Calculated properties

- brucite-type H₂CoO₂, two-dimensional crystal, 3-layer: rev-vdW-DF2 magnetization M 0.60 μ_B/atom
- tetragonal V₄MoAl (P4/mmm), Tl atom occupying an Al lattice site, 1 out of 4: DFT-PBEsol substitution energy 1.61 eV
- orthorhombic Ca₂MgAsSb(100) surface (Cmc2₁), 8.8 Å thick layer: DFT-HSE06 average nearest-neighbour interatomic distance 2.761 Å, slab thickness d between the centres of the outermost atoms 6.788 Å, separation of the closest pair of atoms 2.567 Å
- orthorhombic Ba₄Ti₃O₁₀ (Fmm2), As atom occupying an O lattice site (site 3 of 4), 1 out of 20: DFT-r2SCAN theoretical width of the largest electronic gap close to E_F 0.719 eV, theoretical E_gap (HOMO-LUMO) 0.000 eV